HSE06+D3(BJ) run on S (I4/mmm) finished: density of states within about 0.2 eV of the Fermi energy = 0.244 states/eV per atom, mean Fermi velocity ⟨v_F⟩ = 11.53 10⁵ m/s, Voigt–Reuss–Hill shear modulus = 13.53 GPa, E_Hill = 34.66 GPa, C11 = 121.2 GPa, C12 = -0.11 GPa [experimental value: S (Fddd): Young's modulus 19.5 GPa; S (orthorhombic, Fddd): shear modulus 5.3 GPa (single crystal, 298 K, isotropic average)]
DFT (LDA) run on ordered Pb₂Se₂.₅S₀.₅ (C2/m) finished: density of states within about 0.2 eV of the Fermi energy = 0.342 states/eV per atom
AM05 run on GaCr₂C MAX phase finished: density of states within about 0.2 eV of the Fermi energy = 0.845 states/eV per atom
OFR2 run on ZnMgPb₂S₄ (Pmmm), with the lattice vectors of Pb₂MgZnSe₄ finished: density of states within about 0.2 eV of the Fermi energy = 0.133 states/eV per atom
LDA+SOC run on Mo₅Ta₃ (P4/mmm) finished: density of states within about 0.2 eV of the Fermi energy = 0.473 states/eV per atom
vdW-DF3-opt2 run on InCuPtHf (F4̄3m) finished: density of states within about 0.2 eV of the Fermi energy = 0.385 states/eV per atom, mean Fermi velocity ⟨v_F⟩ = 4.877 10⁵ m/s
r2SCAN+rVV10 run on TiNiCu4Al2 (Pmmm), -2% biaxial strain in the (010) plane finished: density of states within about 0.2 eV of the Fermi energy = 0.574 states/eV per atom
DFT-r2SCAN run on Pb2ZnHgTe4 (P2/m) finished: density of states within about 0.2 eV of the Fermi energy = 0.227 states/eV per atom
DFT-r2SCAN run on GaZnMg₄ (P4/mmm), [100] axis strained by +3%, remaining dimensions unchanged finished: density of states within about 0.2 eV of the Fermi energy = 0.344 states/eV per atom, stress along the uniaxial loading direction (positive for tension) = 2.243 GPa
DFT-PBEsol run on Fe₂Si (P3̄m1), (0001) biaxial strain, ε_∥ = +1%, ε_⊥ = 0 finished: density of states within about 0.2 eV of the Fermi energy = 0.601 states/eV per atom, spin polarisation in the vicinity of the Fermi level = 48.76 %, largest on-site spin moment = 2.541 μB, E_MAE (easy axis > 0) = -0.045 meV/atom, E_MCA/V (easy axis positive) = -0.677 MJ/m³, orbital part of the moment on the most strongly magnetic element = 0.014 μB
DFT-r2SCAN run on fluorite-type PbO₂, under 1.5 GPa pressure finished: density of states within about 0.2 eV of the Fermi energy = 0.246 states/eV per atom, mean Fermi velocity ⟨v_F⟩ = 2.137 10⁵ m/s
DFT-r2SCAN run on Ru3Ni (Pmm2), -0.75% biaxial strain in the (001) plane finished: density of states within about 0.2 eV of the Fermi energy = 0.985 states/eV per atom, mean Fermi velocity ⟨v_F⟩ = 3.592 10⁵ m/s, strain energy = 2.879 meV/atom, average in-plane stress (tensile positive) = -4.437 GPa